DFT results

When hexagonal hafnium tin antimonide Hf5SnSb3 [No. 193] is calculated with DFT-r2SCAN, the mass density is 11.82 g cm⁻³, the cohesive energy is 5.24 eV per atom and the DOS at EF is 0.583 per eV per atom.